We ran MACE-MPA-0+D3(BJ) (machine-learned potential) on ZrSnS4 [Imma] and found that its lowest optical phonon at the zone centre (negative if imaginary) is 44.77 cm⁻¹. We ran SevenNet-0 (machine-learned potential) on Sn2GeSeTe2 [P21/m] and found that its lowest optical phonon at the zone centre (negative if imaginary) is -44.66 cm⁻¹. When LiAg2 [P-3m1] is calculated with PBE, the lowest optical phonon at the zone centre (negative if imaginary) is 52.64 cm⁻¹. We ran PBE on Hf4CN [Cmmm] and found that its lowest optical phonon at the zone centre (negative if imaginary) is 44.94 cm⁻¹.